DFT results

Task: estimate the r2SCAN+rVV10 result for a Pca2_1 Hf0.5Zr0.5O2 (001) slab in vacuum (6 cation layers) (polar axis along c, alternating Hf/Zr layers, 1 F⁻ added to the positive face and 1 F substituted for O on the negative face per 1×2 cell (53 Å²)) (remark: not checked against measurements).
Answer: mean bond length of oxygen with 4 cation neighbours on the negatively polarised face 2.23 angstrom and mean net atomic charge from Bader analysis for oxygen bonded to 4 cations on the face at the negative end of the polarisation -1.36 e

Task: estimate the r2SCAN+rVV10 result for a Pca2_1 HfO2 (111) slab in vacuum (5 cation layers) (polarization along c, 1 NH2⁻ adsorbed on the positive surface and 1 H⁺ on the negative surface per 45 Å² cell) (remark: not checked against measurements).
Answer: avg. O bond length (O CN = 4, positive polar face) 2.18 angstrom and ⟨q_Bader⟩ of O_4c at the positive polar surface -1.34 e

Q: What does r2SCAN+rVV10 give for a Pca2_1 ZrO2 (111) slab in vacuum (5 cation layers) (P ∥ c, F⁻(ads) on the P+ face and substitutional F_O on the P− face, 1 of each per 46 Å² cell) (remark: not checked against measurements)?
A: The mean bond length of oxygen with 4 cation neighbours on the negatively polarised face is 2.19 angstrom and the mean net atomic charge from Bader analysis for oxygen bonded to 4 cations on the face at the negative end of the polarisation is -1.34 e.

Task: estimate the r2SCAN+rVV10 result for a free-standing (001) film of 6 cation layers cut from θ (C2/m) Al2O3 (indexed on a 11.8 × 2.9 × 5.6 Å cell, 2×1 cell, with 1 × (O replaced by 2 Cl) on each face per 34 Å² cell) (remark: not checked against measurements).
Answer: mean surface M–(μ_4-O) bond distance 1.92 angstrom and avg. Bader charge of surface O (CN = 4) -1.68 e

Q: What does r2SCAN+rVV10 give for a free-standing (110) film of 7 cation layers cut from rock salt (Fm-3m) MgO (bare) (remark: not checked against measurements)?
A: The mean surface M–(μ_4-O) bond distance is 2.06 angstrom and the avg. Bader charge of surface O (CN = 4) is -1.64 e.